Simulation summary

lanthanum indate (LaInO₃) (R3̄c) | M06-SX | calculated band gap 4.93 eV
HgGa2S2Se2 (C2), at 2 GPa | DFT-HSE06 | calculated band gap 2.24 eV
Na₂HfBr₂I₄ (C2/m) | DFT-HSE06 | calculated band gap 3.23 eV
Fe₃PdC (Pm3̄m) | AM05+SOC | calculated band gap 0.00 eV
Ga2AlP3 (Pmm2) | DFT-r2SCAN | calculated band gap 1.89 eV
Si3Ge7 (R3m) | DFT-PBEsol | calculated band gap 0.28 eV
beta-silicon carbide, ε_biax = +4.5% in the (111) plane, all other strains zero | DFT-HSE06 | calculated band gap 2.05 eV [expt.: unstrained SiC (β (cubic, 3C), F-43m): band gap = 2.3 eV]
thallium tantalum selenide (Tl₃TaSe₄) (I4̄3m) | SOGGA11 | calculated band gap 2.93 eV
V₃Zn₆Al₂Ga (C2/m) | AM05 | calculated band gap 0.00 eV
PbGe₄Si (P3m1) | DFT-PBEsol | calculated band gap 0.00 eV
Nb4W (R-3m) | DFT (LDA) | calculated band gap 0.00 eV
Mo₃Rh₂Cu₃ (P4̄m2) | r2SCAN+SOC | calculated band gap 0.00 eV
GeC (R3m) | LAK | calculated band gap 2.75 eV
SrTiO3 (R-3c) | HLE16 | calculated band gap 1.87 eV [expt.: SrTiO3 (cubic perovskite, Pm-3m): band gap = 3.3 eV (indirect, approximate)]
AgAsSe₂ (R3m), in the NaAsSe₂ lattice | TASK | calculated band gap 0.59 eV [expt.: unstrained AgAsSe2 (rocksalt (B1), Fm-3m): band gap = 0.9 eV]
Fr2Au6Se3S (Cm) | DFT-HSE06 | calculated band gap 2.51 eV